1. Cs2ZrBr5Cl (I4mm, No. 107): r2SCAN+rVV10 closest Zr–Cl contact distance 2.46 angstrom, closest Zr–Br contact distance 2.63 angstrom, closest Cs–Br contact distance 3.79 angstrom
2. MgIn4Ga4 (I4/mmm, No. 139): r²SCAN shortest Ga–Ga bond length 2.89 angstrom, closest In–Ga contact distance 3.08 angstrom, closest Mg–In contact distance 3.18 angstrom